When TaRuCuPt3 (space group R3m) is calculated with HSE03 (remark: doubtful: it includes the strain energy of another functional's geometry), the alloy formation enthalpy from the F-43m parent compounds TaRuCu4 and TaRuPt4 is -49.65 meV per atom.